Simulation summary

InSbO4 [P2/c] was studied in r²SCAN+rVV10, where its net spin moment equals 0.00 μ_B/atom.